When the gas-phase silylation Ir(acac)(cod) + SiH2Cl2 → Ir(SiHCl2)(cod) + Hacac (Hacac: acetylacetone (enol), acac: acetylacetonate, cod: 1,5-cyclooctadiene) is calculated with ωB97X-D3(BJ), the new H–O bond length in the second product is 1.01 angstrom and the H–O Mayer bond order in the second product (new bond) is 0.86.